Compound  Space group  Theory  Remark  Result  observed
AlAs3B4Sb2  No. 44  PET-OMAD-S (machine-learned potential)  -  isotropic shear modulus μ (Hill approximation) 71.34 GPa; Hill Young's modulus E_H 173.0 GPa; largest normal-mode wavenumber at the simulation cell's Brillouin-zone center 623.6 cm⁻¹; energy relative to the composition-weighted average of B4AlSb5 and B4AlAs5 in their Cm forms 49.17 meV/atom; VRH Poisson's ratio 0.212; estimated Vickers hardness (empirical correlation) 10.77 GPa  -
ordered In0.75Ga0.25Sb0.25P0.75  No. 160  PET-OMat-S (machine-learned potential)  -  isotropic shear modulus μ (Hill approximation) 29.04 GPa; Hill Young's modulus E_H 73.82 GPa; largest normal-mode wavenumber at the simulation cell's Brillouin-zone center 295.1 cm⁻¹; energy relative to the composition-weighted average of In4SbP3 and Ga4SbP3 in their P-43m forms 11.43 meV/atom; VRH Poisson's ratio 0.271; estimated Vickers hardness (empirical correlation) 4.385 GPa  -
CoCuSi2  Pmc21  SevenNet-0 (machine-learned potential)  doubtful: it relaxed to a cell whose proportions differ from the given one's by over 8%  isotropic shear modulus μ (Hill approximation) 44.11 GPa; Hill Young's modulus E_H 120.2 GPa  -
Mg6O12SeTe  No. 148  MACE-MPA-0 (machine-learned potential)  -  isotropic shear modulus μ (Hill approximation) 70.98 GPa; Hill Young's modulus E_H 180.4 GPa; C11 235.8 GPa; C12 89.70 GPa; C13 79.61 GPa; C33 214.1 GPa  -
Nb3As3IBr2  Cm  MACE-MPA-0 (machine-learned potential)  -  isotropic shear modulus μ (Hill approximation) 10.61 GPa; Hill Young's modulus E_H 25.48 GPa; largest normal-mode wavenumber at the simulation cell's Brillouin-zone center 215.0 cm⁻¹  -
intermetallic TiCoNiAl  No. 99  PET-OMat-S (machine-learned potential)  -  isotropic shear modulus μ (Hill approximation) 58.10 GPa; Hill Young's modulus E_H 155.0 GPa; C11 193.1 GPa; C12 120.2 GPa; C13 143.2 GPa; C33 209.7 GPa  -
intermetallic Fe5Co4Pt  No. 123  EAM (force field)  doubtful: it relaxed to a cell whose proportions differ from the given one's by over 8%  isotropic shear modulus μ (Hill approximation) 73.67 GPa; Hill Young's modulus E_H 197.2 GPa; C11 250.1 GPa; C12 188.0 GPa; C13 180.9 GPa; C33 236.8 GPa  -
Ta2O5 (tantalum oxide)  No. 55  MACE-MPA-0 (machine-learned potential)  doubtful: it relaxed to a cell whose proportions differ from the given one's by over 8%  isotropic shear modulus μ (Hill approximation) 28.42 GPa; Hill Young's modulus E_H 69.38 GPa  Ta2O5 (phase not stated): shear modulus = 58 GPa (effective C44 of textured sputtered film, surface acoustic waves), Young's modulus = 119 GPa (film, e-beam deposited on Co-Cr substrate)
AuInSn2  P4/mmm  PET-OMat-S (machine-learned potential)  -  isotropic shear modulus μ (Hill approximation) 12.38 GPa; Hill Young's modulus E_H 34.48 GPa; C11 65.76 GPa; C12 46.63 GPa; C13 47.21 GPa; C33 71.54 GPa  -
Hf6TaWC8 (hafnium tantalum tungsten carbide)  No. 139  PET-OMAD-S (machine-learned potential)  -  isotropic shear modulus μ (Hill approximation) 167.0 GPa; Hill Young's modulus E_H 410.3 GPa; largest normal-mode wavenumber at the simulation cell's Brillouin-zone center 685.4 cm⁻¹; energy relative to the composition-weighted average of Hf3TaC4 and Hf3WC4 in their P4/mmm forms -1.894 meV/atom  -
HfSnCl8 (hafnium tin chloride)  No. 3  PBE+D3(BJ)  -  isotropic shear modulus μ (Hill approximation) 6.40 GPa; Hill Young's modulus E_H 16.18 GPa; largest normal-mode wavenumber at the simulation cell's Brillouin-zone center 378.3 cm⁻¹; energy relative to the composition-weighted average of HfCl4 and SnCl4 in their P2/c forms 2.663 meV/atom  -
AlGa3As3Sb  Pmm2  PET-MAD-S 1.6 (machine-learned potential)  -  isotropic shear modulus μ (Hill approximation) 38.11 GPa; Hill Young's modulus E_H 94.68 GPa; largest normal-mode wavenumber at the simulation cell's Brillouin-zone center 352.7 cm⁻¹; energy relative to the composition-weighted average of Al4As3Sb and Ga4As3Sb in their Pmm2 forms -9.367 meV/atom; VRH Poisson's ratio 0.242; estimated Vickers hardness (empirical correlation) 5.755 GPa  -
ordered Cd0.5Mg0.5Se0.375Te0.625  No. 6  PET-OMat-S (machine-learned potential)  -  isotropic shear modulus μ (Hill approximation) 13.52 GPa; Hill Young's modulus E_H 36.21 GPa; largest normal-mode wavenumber at the simulation cell's Brillouin-zone center 273.9 cm⁻¹; VRH Poisson's ratio 0.340; v_L (polycrystal) 3.508 km s⁻¹; polycrystalline transverse sound velocity 1.729 km s⁻¹  -
AlInGa4As6 (aluminum indium gallium arsenide)  No. 21  DFT-PBE  -  isotropic shear modulus μ (Hill approximation) 37.06 GPa; Hill Young's modulus E_H 92.09 GPa; largest normal-mode wavenumber at the simulation cell's Brillouin-zone center 349.0 cm⁻¹; energy relative to the composition-weighted average of InGa2As3 and AlGa2As3 in their I-4m2 forms 0.702 meV/atom; VRH Poisson's ratio 0.242; estimated Vickers hardness (empirical correlation) 5.597 GPa  -
Sc3RuIr2P3 (scandium ruthenium iridium phosphide)  No. 38  PET-OMat-S (machine-learned potential)  -  isotropic shear modulus μ (Hill approximation) 81.54 GPa; Hill Young's modulus E_H 211.2 GPa; VRH Poisson's ratio 0.295  -
CdZn5S6 (cadmium zinc sulfide)  No. 156  SevenNet-0 (machine-learned potential)  -  isotropic shear modulus μ (Hill approximation) 26.47 GPa; Hill Young's modulus E_H 70.05 GPa; C11 103.7 GPa; C12 50.88 GPa; C13 42.48 GPa; C33 115.6 GPa  -
Lu2Pt2BiSb  R3m  PET-OMAD-S (machine-learned potential)  -  isotropic shear modulus μ (Hill approximation) 48.92 GPa; Hill Young's modulus E_H 126.2 GPa; C11 165.2 GPa; C12 67.95 GPa; C13 67.20 GPa; C33 165.2 GPa  -
ordered In0.25Ga0.75As0.5Sb0.5  No. 42  DFT-r2SCAN  -  isotropic shear modulus μ (Hill approximation) 34.59 GPa; Hill Young's modulus E_H 86.38 GPa; largest normal-mode wavenumber at the simulation cell's Brillouin-zone center 240.5 cm⁻¹; energy relative to the composition-weighted average of In2AsSb and Ga2AsSb in their P-4m2 forms 10.56 meV/atom; VRH Poisson's ratio 0.248; estimated Vickers hardness (empirical correlation) 5.223 GPa  -
Zr3Cu2Pd2Si2 (zirconium copper palladium silicide)  No. 38  SevenNet-l3i5 (machine-learned potential)  -  isotropic shear modulus μ (Hill approximation) 44.30 GPa; Hill Young's modulus E_H 120.4 GPa; largest normal-mode wavenumber at the simulation cell's Brillouin-zone center 326.5 cm⁻¹; energy relative to the composition-weighted average of Zr3Cu4Si2 and Zr3Pd4Si2 in their P31m forms -31.28 meV/atom  -
NiCu6  C2/m  MACE-MPA-0 (machine-learned potential)  -  isotropic shear modulus μ (Hill approximation) 51.55 GPa; Hill Young's modulus E_H 137.5 GPa; VRH Poisson's ratio 0.334; v_L (polycrystal) 4.844 km s⁻¹; polycrystalline transverse sound velocity 2.419 km s⁻¹; Debye temperature derived from elastic moduli 354.4 K  -
ordered AgCl0.6Br0.4  No. 71  PET-OMAD-S (machine-learned potential)  -  isotropic shear modulus μ (Hill approximation) 8.81 GPa; Hill Young's modulus E_H 25.07 GPa; largest normal-mode wavenumber at the simulation cell's Brillouin-zone center 176.9 cm⁻¹; VRH Poisson's ratio 0.423; v_L (polycrystal) 3.244 km s⁻¹; polycrystalline transverse sound velocity 1.183 km s⁻¹  -
cubic CdS  No. 216  Stillinger-Weber (force field)  -  isotropic shear modulus μ (Hill approximation) 41.66 GPa; Hill Young's modulus E_H 101.8 GPa; C11 108.0 GPa; C12 37.56 GPa; C44 46.58 GPa  CdS (P63mc): Young's modulus = 45 GPa; CdS (hexagonal, P63mc): shear modulus = 15 GPa (polycrystal, 293 K)
Ti3MoN2 (titanium molybdenum nitride)  No. 44  PET-OMat-S (machine-learned potential)  -  isotropic shear modulus μ (Hill approximation) 77.46 GPa; Hill Young's modulus E_H 203.2 GPa  -
ordered SiSe1.5S0.5  No. 5  SevenNet-l3i5+D3(BJ) (machine-learned potential)  -  isotropic shear modulus μ (Hill approximation) 17.28 GPa; Hill Young's modulus E_H 42.49 GPa; largest normal-mode wavenumber at the simulation cell's Brillouin-zone center 484.8 cm⁻¹; energy relative to the composition-weighted average of SiS2 and SiSe2 in their I-42d forms 5.424 meV/atom; VRH Poisson's ratio 0.229; v_L (polycrystal) 3.627 km s⁻¹  -
Sr2SnSbP2  P4mm  DFT-PBE  -  isotropic shear modulus μ (Hill approximation) 22.49 GPa; Hill Young's modulus E_H 57.39 GPa; C11 68.67 GPa; C12 43.94 GPa; C13 13.09 GPa; C33 106.3 GPa  -
ordered Cd0.25Hg0.75Se  No. 215  DFT-PBE  -  isotropic shear modulus μ (Hill approximation) 13.94 GPa; Hill Young's modulus E_H 37.75 GPa; energy relative to the composition-weighted average of HgSe and CdSe in their F-43m forms 3.287 meV/atom; VRH Poisson's ratio 0.354; v_L (polycrystal) 2.970 km s⁻¹; polycrystalline transverse sound velocity 1.412 km s⁻¹  -
intermetallic Fe8Co4NiPd3  No. 25  EAM (force field)  -  isotropic shear modulus μ (Hill approximation) 43.73 GPa; Hill Young's modulus E_H 119.6 GPa; largest normal-mode wavenumber at the simulation cell's Brillouin-zone center 270.2 cm⁻¹; VRH Poisson's ratio 0.367; v_L (polycrystal) 4.817 km s⁻¹; polycrystalline transverse sound velocity 2.204 km s⁻¹  -
AlGaInO6Sc  No. 8  DFT-PBEsol  -  isotropic shear modulus μ (Hill approximation) 64.49 GPa; Hill Young's modulus E_H 169.4 GPa; largest normal-mode wavenumber at the simulation cell's Brillouin-zone center 738.9 cm⁻¹; VRH Poisson's ratio 0.313; v_L (polycrystal) 6.918 km s⁻¹; polycrystalline transverse sound velocity 3.607 km s⁻¹  -
Fe3NiB4  Pm  PET-OMat-S (machine-learned potential)  -  isotropic shear modulus μ (Hill approximation) 141.4 GPa; Hill Young's modulus E_H 358.7 GPa; largest normal-mode wavenumber at the simulation cell's Brillouin-zone center 770.0 cm⁻¹; energy relative to the composition-weighted average of FeB and NiB in their Pnma forms -1.398 meV/atom  -
Sr2ZrTiO6  Fm-3m  SevenNet-l3i5 (machine-learned potential)  -  isotropic shear modulus μ (Hill approximation) 86.23 GPa; Hill Young's modulus E_H 219.4 GPa; VRH Poisson's ratio 0.272; v_L (polycrystal) 7.378 km s⁻¹; polycrystalline transverse sound velocity 4.128 km s⁻¹; Debye temperature derived from elastic moduli 575.0 K  -
Br2ClCsPb  No. 123  PET-OMAD-S (machine-learned potential)  -  isotropic shear modulus μ (Hill approximation) 7.69 GPa; Hill Young's modulus E_H 20.65 GPa; largest normal-mode wavenumber at the simulation cell's Brillouin-zone center 131.8 cm⁻¹; VRH Poisson's ratio 0.343; v_L (polycrystal) 2.648 km s⁻¹; polycrystalline transverse sound velocity 1.294 km s⁻¹  -
InScZnO4 (indium scandium zinc oxide)  No. 160  MACE-MPA-0 (machine-learned potential)  -  isotropic shear modulus μ (Hill approximation) 50.08 GPa; Hill Young's modulus E_H 133.7 GPa; C11 218.6 GPa; C12 130.9 GPa; C13 79.54 GPa; C33 204.5 GPa  -